Calculated properties

AuSn2SiAs3 (Pbam, #55); r2SCAN+rVV10; magnetization M 0.00 Bohr magnetons per atom
Mg3Ru2In5 (I4_132, #214); r2SCAN; magnetization M 0.00 Bohr magnetons per atom